Task: estimate the ωB97X-D3(BJ) result for the product complex for the gas-phase ligand-exchange reaction TiF4 + SnCl4 → TiClF3 + SnCl3F (S = 0).
Answer: scissile Ti–F bond distance 2.17 Å, Mayer bond order (MBO) of the Ti–F bond cleaved during the reaction 0.27, scissile Sn–Cl bond distance 4.34 Å, Mayer bond order (MBO) of the Sn–Cl bond cleaved during the reaction 0.00, Ti–Cl distance (bond formed in the reaction) 2.17 Å and titanium-chlorine bond order from Mayer analysis for the bond that the reaction forms 1.17

Task: estimate the PBEsol on HSE06 geometries result for a cobalt atom occupying a hafnium lattice site in hafnon (HfO4Si) (charge -1, spin 2, about C2v symmetry, nucleus: Si with 4 O at 1.63 to 1.64 Å, 3.61 Å from the atom with the most spin, mean of 2 alike).
Answer: spin density integrated over the atom's Voronoi cell 0.009 electrons

Task: estimate the HSE06 on r2SCAN geometries result for an O atom (bonded to 2 In and 1 Ga; 3.68 Å from the defect) at interstitial H (charge +1; as a hydroxyl; nearest metals In at 2.7 Å, In at 2.8 Å, Zn at 2.9 Å, Zn at 2.9 Å and Ga at 3.1 Å) in amorphous In-Ga-Zn oxide (In:Ga:Zn = 1:1:2) (remark: such values missed their lab check; a learned potential made the glass).
Answer: ¹⁷O quadrupole coupling C_Q (eQV_zz/h) 5.44 MHz

Q: What does HSE06 on r2SCAN geometries give for an In atom (bonded to 5 O; 3.29 Å from the defect) at an O vacancy holding two H (charge +2; as one H on metal and a hydroxyl; the missing O was bonded to 1 In, 1 Ga and 1 Zn; nearest metals Ga at 1.7 Å, In at 2.3 Å, Zn at 2.4 Å, In at 3.3 Å and Zn at 3.4 Å) in amorphous In-Ga-Zn oxide (In:Ga:Zn = 2:1:2) (remark: such values missed their lab check, which had only other elements; a learned potential made the glass)?
A: The ¹¹⁵In C_Q is 107 MHz.

Q: What does r2SCAN+rVV10 give for a surface O atom (bonded to 2 Hf, and to Mo of the adsorbate; 0.1 Å above the adsorbate-free surface's top heavy atom) beside reacted MoF6 (split into F5Mo (on Hf and O) and F (on Hf)) on (001) facet of monoclinic-phase HfO2, fluorinated to 7.6 bridging F per nm² (surface coverage 0.95 nm⁻²) (remark: one of several forms of this termination; the surface is metastable, as it has a lower form; other products may be lower)?
A: The d_min(O–Hf) is 2.23 Å, the longest O–Hf bond length is 2.34 Å and the distance from surface O to the bonded Mo atom of the adsorbate is 1.82 Å.

Q: What does HSE06 + one-dimensional multiphonon theory give for a pair made of a gallium monovacancy and the hydrogen interstitial in zincblende AsGa (space group F-43m) (overall spin moment 1 μB when the defect charge is -1, 0 μB when it is -2) (remark: from an extrapolated curve; other routes probably dominate; such values missed their lab check badly, and real capture can be far faster)?
A: The direct nonradiative multiphonon hole capture cross section at room temperature, initial charge state -2 is 1.1e-16 cm², the direct nonradiative multiphonon hole capture cross section at T = 150 K, initial charge state -2 is 3.3e-18 cm², the direct nonradiative multiphonon hole capture cross section at T = 450 K, initial charge state -2 is 8.8e-16 cm², the direct multiphonon rate coefficient for hole capture at room temperature into the defect with initial charge q = -2 is 1.6e-09 cm³/s and the apparent activation energy Eσ for hole capture at charge -2, from the cross-section near 300 K is 0.14 eV.

Task: estimate the DFT-LDA result for layered hexagonal (held flat) AlN with As on 2.08% of the anion sites (stress-free, Al48N47As cell) (remark: not checked against measurements).
Answer: relative energy (wurtzite phase = 0) 213.7 meV per formula unit

Task: estimate the BEEF-vdW on rescaled rev-vdW-DF2 geometries result for Pd in place of one Cu atom 4.1 Å below the Cu(111) surface (remark: the same calculation in rev-vdW-DF2 missed its lab check on pure metals).
Answer: formation energy of substitutional Pd on the Cu site (referenced to the elemental solids) -0.43 eV

Task: estimate the HSE06 on r2SCAN geometries result for a Zn atom (neighbours O at 1.92, 2.02 and 2.19 Å; nearest metal Zn at 2.78 Å; 2.73 Å from the defect) with the most spin in its sphere at an O vacancy holding one H (charge 0; as H on metal; the missing O was bonded to 1 Ga and 3 Zn; nearest metals Zn at 1.7 Å, Zn at 2.0 Å, Ga at 2.2 Å, Zn at 2.7 Å and Zn at 3.0 Å) in amorphous GaZnO_x (Ga/Zn = 1/1) (remark: not checked against measurements; a learned potential made the glass; it may ionize in a larger cell; the isotropic part lacks core polarization; this form is never the stable one in HSE06).
Answer: contact hyperfine coupling to the Zn-67 nucleus 407 MHz, smallest-magnitude principal value of the ⁶⁷Zn hyperfine tensor 396 MHz, ⁶⁷Zn hyperfine principal value (intermediate in magnitude) 399 MHz and zinc-67 principal hyperfine parameter A of largest magnitude 427 MHz

Task: estimate the r2SCAN+rVV10 result for one Cl atom on suspended 1H-WS2 monolayer with a closest-spaced top–bottom pair of S vacancies (remark: barely checked against measurements).
Answer: adsorption energy at the most favorable site (isolated-atom reference, positive if exothermic) 3.27 eV, adsorption energy vs ½ Cl2 at the lowest-energy site -1.98 eV and energy relative to an adatom on the pristine sheet, at its deepest site -2.47 eV

Task: estimate the HSE06 on r2SCAN geometries result for an O atom (neighbours Ga at 1.89 Å (which has 4 O), In at 2.22 Å (6 O), Zn at 2.25 Å (5 O), In at 2.46 Å (6 O), In at 2.54 Å (4 O); 3.01 Å from the defect) at an O vacancy (charge 0; the missing O was bonded to 1 In, 1 Ga and 1 Zn; nearest metals In at 1.8 Å, Ga at 2.5 Å, Zn at 2.6 Å, Zn at 2.7 Å and In at 3.3 Å) in amorphous In-Ga-Zn oxide (In:Ga:Zn = 3:2:1) (remark: such values missed their lab check; a learned potential made the glass; it may ionize in a larger cell).
Answer: ¹⁷O quadrupole coupling C_Q (eQV_zz/h) 3.81 MHz and η (EFG) 0.24

Q: What does rev-vdW-DF2 give for the reaction Al(N(CH3)2)3* → Al(N(CH3)2)2* + N(CH3)2* on Al/Sc-terminated Al3Sc(111) precovered with 10.3 Sc per nm² (cell cross-section 2.03 nm^2) (remark: the surface itself rearranges)?
A: The length of the breaking Al-N bond in the transition state is 2.67 Å, the ν_imag of the transition state (magnitude, slab frozen) is 125 cm⁻¹, the net Bader charge of the adsorbate at the transition state is -1.89 e and the ZPE correction to the forward barrier is -0.03 eV.

Q: What does DFT (r2SCAN) give for a Ga atom (bonded to 5 O; to 6 O without the defect; 2.46 Å from the defect) at an O vacancy holding one H (charge +1; as H on metal; the missing O was bonded to 1 In, 1 Ga and 2 Zn; nearest metals Zn at 1.9 Å, Zn at 1.9 Å, In at 2.2 Å, Ga at 2.5 Å and Ga at 3.6 Å) in amorphous mixed oxide of indium, gallium and zinc in the atomic proportions 1:4:1 (remark: not checked against measurements; a learned potential made the glass; without the cell's charged background, about 0.2 eV higher per unit of positive charge; with the core hole its sign may differ)?
A: The Ga 1s binding energy shift in the initial-state approximation, relative to the Ga mean in the pristine film is 0.39 eV and the ΔEB(Ga 1s, initial state) with respect to the same site in the defect-free cell is 0.05 eV.

Q: What does hybrid DFT (HSE06) give for an N vacancy with 2 F atoms added near the interface between SiO2 and the polar faces of GaN (SiO2/GaN interface 1, gallium-polar (0001) orientation of the GaN, 1.3 Å into the GaN) (remark: one site in one model; the defect moves or rebonds away from this site; includes a wider rearrangement of the stack; a lower state of another sort isn't counted; its rebonding leaves an atom further out short of a bond; not checked against measurements)?
A: The binding energy (positive if bound) relative to 2 separate atoms of interstitial F 4.9 Å into the GaN (Fermi level at the VBM of GaN) is 7.91 eV and the binding energy (positive if bound) relative to 2 separate atoms of interstitial F 4.9 Å into the GaN (Fermi level at mid-gap of GaN) is 7.91 eV.

Q: What does PW6B95-D3(BJ)//ωB97X-D3(BJ) give for the reactant complex of the gas-phase protolysis Rh(EtCp)(chd) + HCOOH → Rh(HCOO)(chd) + EtCpH (singlet; EtCpH: 1-ethylcyclopentadiene, chd: 1,3-cyclohexadiene) (remark: not checked against measurements)?
A: The 298 K enthalpy referenced to the isolated reactants is -29.8 kJ mol⁻¹.

Task: estimate the detailed balance with unit sticking on optB88-vdW//rev-vdW-DF2 result for CH3CH2CH2CH3/Rh(100) (remark: the same calculation in rev-vdW-DF2 missed its lab check on binding energies).
Answer: log10(k_des/s⁻¹) at 200 °C 8.8, log10(k_des/s⁻¹) at 300 °C 9.9 and log10(k_des/s⁻¹) at 400 °C 10.7

Q: What does r2SCAN-D4//ωB97X-D3(BJ) give for gaseous Re(NH2NH)Cl4 (remark: the singlet is spin-contaminated, so the true gap may be twice this; strong spin-orbit coupling is left out)?
A: The singlet energy relative to the triplet is 29.9 kJ mol⁻¹.

Q: What does optB88-vdW//rev-vdW-DF2 give for CHCHCHCHC(ads) → CCHCHCHC(ads) + H(ads) on the Pt(111) surface (remark: not checked against measurements)?
A: The reaction energy at infinite separation of the adsorbed species is -0.20 eV.

Task: estimate the r2SCAN+rVV10 result for the reaction Si-H* + AlEt3 → Si-Et* + AlHEt2 (ligand's swap with surface hydrogen) on H/Si(100)-(2×1) with one H at each end of every dimer (slab area 1.18 nm² per cell) (remark: its k-points omit Γ, so the gap may be too wide).
Answer: E_LUMO − E_vac of the slab after reaction, with any gaseous byproduct removed -3.37 eV

Q: What does hybrid DFT (HSE06) give for a Ge vacancy near the interface in a HfO2/SiO2/Si0.75Ge0.25(001) stack, Si0.75Ge0.25 strained to Si (Si0.75Ge0.25 side of interface 4, 1.7 Å in, lower Si0.75Ge0.25 (001) face against SiO2, 4 Si first neighbours) (remark: one site in one model; one charge is only metastable; includes a wider rearrangement of the stack; the defect moves or rebonds away from this site; this method missed its lab check)?
A: The 0/-1 trap level above the Si0.75Ge0.25 valence band edge is 1.28 eV, the depth of the (0/-1) level below the Si0.75Ge0.25 conduction band minimum is -0.36 eV, the trap energy ET − EV for the 0/-1 transition, with respect to the a-HfO2 valence band is 4.77 eV, the separation between the amorphous HfO2 conduction-band edge and the 0/-1 trap level, EC − Et is 0.78 eV, the trap energy ET − EV for the 0/-1 transition, with respect to the a-SiO2 valence band is 5.34 eV and the separation between the amorphous SiO2 conduction-band edge and the 0/-1 trap level, EC − Et is 2.13 eV.

Q: What does B2GP-PLYP-D3(BJ)//ωB97X-D3(BJ) give for gaseous P(NHMe)3 (name: tris(methylamino)phosphine) (remark: not checked against measurements)?
A: The vertical IP is 7.87 eV and the adiabatic ionization energy (AIE) is 6.98 eV.

Task: estimate the LDA on r2SCAN+rVV10 geometries result for an MFM capacitor at V = 0 (film: Pca21 Hf0.5Zr0.5O2 (111), both electrodes: Ru (0001)) (6 cation planes thick, ordered alloy, hcp Ru strained to fit the film, single domain, polarization counted from cubic fluorite, with Ga in place of all the outermost cations and 1/2 O removed for each outermost cation at its top interface) (remark: not checked against measurements; an interface reacted).
Answer: Δ[(φn,top + φn,bottom)/2] between polarization states (up − down) 0.15 eV and net energy change on reversing the polarization from down to up -0.64 J/m^2

Task: estimate the hybrid DFT (HSE06) result for a pair made of a boron atom occupying a carbon lattice site and a sulfur atom occupying a carbon lattice site in 4H-CSi (4H polytype, charge 0, spin 1/2, on the hexagonal site of C and the quasi-cubic site of C, about C1 symmetry, nucleus: B with 4 Si at 1.87 to 1.92 Å, part of the defect, 4.82 Å from the atom with the most spin) (remark: probably depends on the cell's size; in a test radical the isotropic part was over 25% off the all-electron value).
Answer: smallest-magnitude principal value of the ¹¹B hyperfine tensor 0.00 MHz, boron-11 HFC principal value (second largest in magnitude) -0.08 MHz, boron-11 HFC principal value (largest in magnitude) 0.23 MHz and core-polarization contribution to the ¹¹B isotropic hyperfine coupling constant 0.03 MHz

Task: estimate the r2SCAN+rVV10 result for an oxygen atom occupying a selenium lattice site in rhombohedral Bi2Se3 (space group R-3m) (Wyckoff 6c, CN = 3 (Bi), d_avg = 2.85 Å).
Answer: net atomic charge of O from Bader analysis, defect charge state 0 -1.19 e

Task: estimate the HSE06 on r2SCAN geometries result for an O atom (bonded to 3 In; 3.21 Å from the defect) at an O vacancy with one H 3.3 Å away (charge -1; as H on metal; the missing O was bonded to 3 In; the metals nearest to the vacant site are In at 1.4 Å, In at 1.9 Å, In at 2.3 Å, In at 3.1 Å and In at 3.8 Å) in amorphous In2O3 (remark: such values missed their lab check; a learned potential made the glass; metals trap two of the electrons, and in HSE06 such forms are almost never as stable as charge +1).
Answer: ¹⁷O quadrupole coupling C_Q (eQV_zz/h) 4.92 MHz

Q: What does HSE06 (relaxed in HSE06) + transition-state theory with r2SCAN prefactors give for H interstitial in amorphous Sn-Zn-O (Sn:Zn = 1:2) (mean over samples) (remark: a learned potential made the glass; the activation energy is too high, to judge by measurements on In-Ga-Zn oxides)?
A: The log10 of the effective defect diffusivity in cm²/s at 100 °C, Fermi level at the conduction band minimum, including trapping at charge -1 is -16.6, the log10 of the effective defect diffusivity in cm²/s at 200 °C, Fermi level at the conduction band minimum, including trapping at charge -1 is -13.4, the log10 of the effective defect diffusivity in cm²/s at 300 °C, Fermi level at the conduction band minimum, including trapping at charge -1 is -11.4 and the log10 of the effective defect diffusivity in cm²/s at 400 °C, Fermi level at the conduction band minimum, including trapping at charge -1 is -9.9.

Task: estimate the HISS result for F on N's site next to Ge on Ga's site in wurtzite GaN (space group P63mc) (net spin 0 μB at charge +3 and 1 μB at charge +2) (remark: one charge is never the lowest (negative U); the pair isn't bound at some charges; one vibration describes it poorly; the carrier changes its orbital on the way; such barriers missed their lab check, and real ones can be far lower).
Answer: classical hole capture barrier at charge +2 from the configuration coordinate diagram 0.04 eV

Q: What does rev-vdW-DF2 give for the reaction 2 Ni(iPr-dad)2(g) + 3 [Al(CH3)2Cl]2(g) → Ni2Al3(s) + 3/2 AlCl3(g) + 3/2 AlCl(g) + 12 CH3CCH(g) + 8 HCN(g) + 22 H2(g) (iPr-dad: 1,4-diisopropyl-1,4-diazabutadiene) (remark: this method missed its lab check, putting depositions too far uphill)?
A: The ΔEel for the reaction is 48.13 eV, the ΔrG at 200 °C, pi = 1 bar for every gas is 14.71 eV, the ΔrG at 300 °C, pi = 1 bar for every gas is 8.99 eV and the ΔrG at 400 °C, pi = 1 bar for every gas is 3.25 eV.

Q: What does binary-encounter-Bethe (BEB) theory on Hartree-Fock orbitals with an ωB97M-V threshold give for gaseous GeCl2(NHMe2) (name: dichloro(dimethylamine)germanium) (remark: this method missed its lab check)?
A: The peak value of the total electron ionisation cross-section Q_ion is 17.4 Å².

Task: estimate the HSE06 on r2SCAN geometries result for rutile GeO2 (P42/mnm) with H on 2.08% of the O sites (1.5×10²¹ cm⁻³) (periodic array of neutral dopants, at the undoped r2SCAN lattice, no spin-orbit coupling) (remark: not checked against measurements; the Fermi level is uncertain).
Answer: Fermi level position with respect to the conduction band edge (EF − Ec) 0.898 eV

Q: What does HSE06 on r2SCAN geometries give for a Zn atom (with a share of the trapped electrons; neighbours O at 2.01, 2.01 and 2.04 Å; nearest metal Zn at 2.60 Å; 1.99 Å from the defect) at an O vacancy (charge 0; the missing O was bonded to 1 In and 3 Zn; nearest metals Zn at 1.7 Å, Zn at 1.9 Å, Zn at 2.0 Å, In at 2.6 Å and Zn at 3.1 Å) in amorphous InZnO_x (In/Zn = 1/5) (remark: such values missed their lab check; a learned potential made the glass; it may ionize in a larger cell)?
A: The nuclear quadrupole coupling constant C_Q of ⁶⁷Zn is 12.6 MHz and the η (EFG) is 0.35.

Q: What does HSE06 on r2SCAN geometries give for a Ga atom (bonded to 4 O; 3.35 Å from the defect) at interstitial H (charge -1; as H on metal; nearest metals In at 1.8 Å, In at 1.9 Å, In at 3.1 Å, In at 3.3 Å and Ga at 3.4 Å) in amorphous mixed oxide of indium, gallium and zinc in the atomic proportions 3:1:1 (remark: such values missed their lab check; a learned potential made the glass; usually not the lowest form at this charge)?
A: The quadrupole interaction constant C_Q of the ⁷¹Ga nucleus is 13.4 MHz.